According to r²SCAN+U fit to orders, CuPdO2 (space group No. 98) (transition: Néel) has a Curie-Weiss temperature by the fit to orders of -118 K.